First-principles data

Formula	Case	Functional	Remark	Vibrational frequency of B in the fixed host (lowest of three modes) [cm⁻¹]	Vibrational frequency of B in the fixed host (middle of three modes) [cm⁻¹]	Vibrational frequency of B in the fixed host (highest of three modes) [cm⁻¹]
atomic B on the Si-terminated tetragonal WSi2(112) surface	1.2 B atoms/nm², most stable site	rev-vdW-DF2	metastable, as a structure with a displaced host atom lies lower	403	510	721
an extra B atom in amorphous WSi2	in one cell, at the most stable site, with nearby atoms Si 1.97, Si 2.04, Si 2.10, W 2.24, W 2.25, W 2.32 Å away	r2SCAN	a learned potential made the glass	486	631	686